Crystal  Symmetry  System  Functional  Remark  Result
Ca2Al2O5  Ima2, #46  silicon-on-aluminum substitution, site 4b at 0.25 0.57 0.04, in the growth that favours it most  r2SCAN with HSE06 band edges  -  formation energy ΔE_f with the Fermi level at the center of the bandgap -0.08 eV
BaIr2Si2  P2_1/c, #14  isolated As solute atom  r²SCAN  it replaces Si  enthalpy of dissolution per solute atom at saturation 0.14 eV; change in volume on solute incorporation 2.7 Å³ per solute atom